Simulation summary

[r2SCAN] gamma-CuI (F-43m): decomposition energy (negative if stable) = 22 meV/atom
[r2SCAN] Rb3Au2Br (P4/mmm) (remark: with spin-orbit coupling): decomposition energy (negative if stable) = 43 meV/atom
[r2SCAN] TiCoBi (F-43m) (remark: with spin-orbit coupling): decomposition energy (negative if stable) = 48 meV/atom
[r2SCAN+U] V2Si2O7 (P-1): decomposition energy (negative if stable) = 45 meV/atom
[r2SCAN+rVV10] SrBi2W4O16 (C2/c) (remark: with spin-orbit coupling): decomposition energy (negative if stable) = 46 meV/atom
[r2SCAN] Bi2FeGaO6 (R3) (remark: with spin-orbit coupling): decomposition energy (negative if stable) = 51 meV/atom
[r2SCAN] Bi4Au3O12 (Im-3) (remark: with spin-orbit coupling): decomposition energy (negative if stable) = 32 meV/atom
[r2SCAN] WMn2B4 (Immm) (remark: with spin-orbit coupling): decomposition energy (negative if stable) = 44 meV/atom
[r2SCAN] AgCuZnSnTe4 (I-4): decomposition energy (negative if stable) = 1 meV/atom
[r2SCAN] W2Mn3Si (P63/mmc) (remark: with spin-orbit coupling): decomposition energy (negative if stable) = 56 meV/atom
[r2SCAN+U] Mg3Ni3MnO8 (R-3m): decomposition energy (negative if stable) = 8 meV/atom